Computed values

CaPd₂PGe (I4mm); r²SCAN+rVV10; density of states within about 0.2 eV of the Fermi level 0.438 states/eV per atom